Calculated properties

rhombohedral PbMg4SeTe4 [R3m] by DFT (PBEsol) (remark: doubtful) => hole mass (harmonic mean over directions) 1.017 m_e